DFT results

formula & space group & system & method & remark & result \\
\hline
4H-SiC & - & C_Si–V_Si complex, 4H polytype, charge -2, spin 1, on the hexagonal site of Si and the quasi-cubic site of Si, about C1 symmetry, nucleus: C with 1 C at 1.57 Å and 2 Si at 1.89 Å, with the most spin & PBEsol on HSE06 geometries & - & ¹³C Fermi contact term a 44.4 MHz; ¹³C anisotropic hyperfine parameter b (A∥ = a + 2b) 28.2 MHz; site spin magnetisation (Voronoi-cell integration) 0.628 electrons \\
C & Fd-3m & V_C–Hᵢ complex, charge 0, spin 3/2, about C3v symmetry, nucleus: C with 1 H at 1.12 Å and 3 C at 1.52 Å, 2.73 Å from the atom with the most spin & HSE06 & a state with opposed spins is lower; not HSE06's ground state & ¹³C Fermi contact term a 30.5 MHz; ¹³C anisotropic hyperfine parameter b (A∥ = a + 2b) 6.54 MHz; site spin magnetisation (Voronoi-cell integration) 0.113 electrons; s-orbital spin population in the atom's PAW sphere 0.015 electrons; p-orbital spin population in the atom's PAW sphere 0.099 electrons \\